Calculated properties

gas-phase DEA reaction SiH$_{3}$(NCO) + e⁻ → SiH$_{2}$(NCO) + H⁻ by r²SCAN-D4//ωB97X-D3(BJ) (remark: not checked against measurements) => thermodynamic energy threshold E$_{thr}$ at 0 K 3.02 eV
gas-phase protolysis Pt(CH3)3Cp + HCOOH → Pt(HCOO)(CH3)2Cp + CH4 by ωB97X-D3(BJ) => reaction entropy ΔS$_{r}$ (298 K, 1 bar) -51.8 J/(mol K), ZPE contribution to the enthalpy of reaction -3.2 kJ mol⁻¹
the gas-phase dissociative ionization e⁻ + HCOCl → CHCl⁺ + O + 2 e⁻ by r²SCAN-D4//ωB97X-D3(BJ) (remark: not checked against measurements) => thermodynamic energy threshold E$_{thr}$ at 0 K 16.87 eV
gaseous RuCl2Br2, name: dibromodichlororuthenium by r²SCAN-D4//ωB97X-D3(BJ) => electronic energy of the triplet state with respect to the singlet state 0.15 eV, singlet–quintet electronic energy gap (E$_{quintet}$ − E$_{singlet}$) -0.01 eV
clean Si(100)-p(2×2) with buckled dimers vs. amorphous SiO$_{2}$ with 4.1 OH/nm², initial uptake of AsH3 with no inhibitor, precursor at 10 Pa by transition-state theory on HSE06-D3(BJ)//r²SCAN+rVV10 (no better than guessing on published processes) (remark: r2SCAN+rVV10 missed its lab check on sticking probabilities; first steps on ideal surfaces, not a film's selectivity; one patch of a glass that a learned potential made; the limits are for a further step that takes 1 s or no time; the slab has a lower form; this approach missed its lab check on selectivity) => log10 relative uptake rate (bare Si vs. SiO$_{2}$, 400 °C, lower limit) 15.8, log10 relative uptake rate (bare Si vs. SiO$_{2}$, 500 °C, lower limit) 13.3, log10 relative uptake rate (bare Si vs. SiO$_{2}$, 600 °C, lower limit) 10.3, upper limit of log10 selectivity (ratio of uptake rates) for bare Si over SiO$_{2}$ at 400 °C 20.4, upper limit of log10 selectivity (ratio of uptake rates) for bare Si over SiO$_{2}$ at 500 °C 17.3, upper limit of log10 selectivity (ratio of uptake rates) for bare Si over SiO$_{2}$ at 600 °C 16.2
shorted MIM capacitor with a wurtzite ZnO(0001) dielectric and Al(111) electrodes, 8 cation planes thick, fcc Al strained to fit the film, single domain by PBEsol with a finer k-mesh on r²SCAN+rVV10 geometries (remark: the same calculation in r2SCAN+rVV10 missed its lab check; an electrode reconstructed; an interface reacted; sensitive to the k-mesh; carriers spilled into the film in r2SCAN+rVV10, so barriers and fields reflect a pinned band edge, not the interface; includes any change in the interface's bonding) => electron barrier change ΔΦ$_{n}$ upon polarization switching (away from the electrode minus toward it) -0.08 eV
gas-phase reaction B(nPr)Cl2 → BHCl2 + propene by transition-state theory on PBE0-D3(BJ) (remark: not checked against measurements) => lg(k∞/s⁻¹) at T = 200 °C -4.2, lg(k∞/s⁻¹) at T = 300 °C -1.2, lg(k∞/s⁻¹) at T = 400 °C 1.0
HfZrO$_{4}$ in #65, O-site S, on the 4j site with 2 Hf + 1 Zr neighbours at a mean 2.10 Å by HSE06 (remark: the host's gap may be too narrow) => ε(+4/0) − E$_{v}$ 2.01 eV, E$_{c}$ − ε(+4/0) 3.31 eV
In-Ga-Zn oxide (amorphous, 2:1:1 metal atomic ratio), O atom (bonded to 2 In and 1 Zn; 3.59 Å from the defect) at interstitial H (charge +1; as a hydroxyl; nearest metals Zn at 2.3 Å, Ga at 2.4 Å, Zn at 2.9 Å, Zn at 3.0 Å and In at 3.0 Å) by r²SCAN (remark: such values missed their lab check; a learned potential made the glass; the structure isn't a minimum in HSE06) => ¹⁷O quadrupole coupling C_Q (eQV_zz/h) 3.71 MHz, asymmetry parameter of the nuclear quadrupole interaction 0.15
neutral K atom interacting with a neutral Ir atom in vacuum, lowest electronic state found, classical scattering by the repulsive part of the potential, by centre-of-mass energy by scalar-relativistic LDA (remark: not checked against measurements) => σ$_{m}$ at 100 eV 4.08 Å², σ$_{m}$ at 300 eV 2.63 Å², σ$_{m}$ at 1000 eV 1.47 Å², σ$_{m}$ at 3000 eV 0.770 Å²
clean (-111) surface of monoclinic HfO$_{2}$, one impact of a neutral 25 eV Ne atom, incident along the normal, aimed at a point 0.1 Å from the highest Hf atom, on a line that passes 1.69 Å from O at the top and 0.10 Å from Hf 0.9 Å below the top, slab at 0 K by r²SCAN molecular dynamics (remark: not checked against measurements; one trajectory, not a mean) => number of substrate bonds left broken 0.00
hydrogenated amorphous carbon (a-C:H) with 36% H (modelled as C96H54), one N2 molecule, at one cell's bottleneck, in a ring of 25 C atoms, centred 1.52 Å from the nearest atom of the undisturbed glass, closest contact N to H 2.10 Å by transition-state theory on r²SCAN+rVV10 (remark: not checked against measurements; the glass is a bond-switching model; for the intact gas, which may also react with the glass; uncertain by an order of magnitude or more; a real film may be far more permeable) => log10 P at 25 °C for that cell (dilute-gas permeability P in mol/(m·s·Pa)) -47.0, log10 P at 200 °C for that cell (dilute-gas permeability P in mol/(m·s·Pa)) -35.3, log10 P at 400 °C for that cell (dilute-gas permeability P in mol/(m·s·Pa)) -29.2